Computed values

HSE06 predicts that Ga on the In site (Ga$_{\mathrm{In}}$) in InSb (each chemical potential set to the energy per atom of the pure element) (remark: an unsure finite-size correction; not checked against measurements) has a formation energy (E$_F$ = E$_g$/2) of 0.01 eV, a ground-state defect charge for E$_F$ − E$_V$ = E$_g$/2 of 0.00 e and an E$_f$(q = 0, E$_F$ = E$_{VBM}$) of 0.01 eV. rev-vdW-DF2 with HSE06 band edges predicts that Ge on Ga's site in ZnInGaO4 (space group R3m) (with the pure elements as reservoirs) (remark: not checked against measurements) has a formation energy (E$_F$ = E$_g$/2) of 0.06 eV and a ground-state defect charge for E$_F$ − E$_V$ = E$_g$/2 of 1 e.